First-principles data

Formula; Space group; Functional; Atomic volume [A^3/atom]
orthorhombic Rh6CrMg5; Immm; DFT (r2SCAN); 14
tetragonal CuIr4Sc5; P4/mmm; DFT (r2SCAN); 17
monoclinic AgK2Rb3I6; C2/m; r²SCAN+rVV10; 42
NaLi3FeH6; R-3m; DFT (r2SCAN); 9
orthorhombic Fe5CrTi6; Immm; DFT (r2SCAN); 14
tetragonal Pt14MnCr; P4/mmm; DFT (r2SCAN); 15
CeTcMnSi2; I-4m2; DFT (r2SCAN); 17
tetragonal Pd8As; I4/mmm; DFT (r2SCAN); 15